First-principles data

At the ωB97X-D3(BJ) level, the gas-phase ligand-exchange reaction SiH2I2 + SiH(CH3)3 → SiH3I + SiI(CH3)3 shows a Si-I distance (reacting bond in the first reactant) of 2.41 Å, a Si-I Mayer bond order (reacting bond in the first reactant) of 1.18, a Hirshfeld charge on the Si in the first reactant of 0.24 e, a Si-H distance (reacting bond in the second reactant) of 1.49 Å, a Si-H Mayer bond order (reacting bond in the second reactant) of 0.94 and a Hirshfeld charge on the Si in the second reactant of 0.36 e.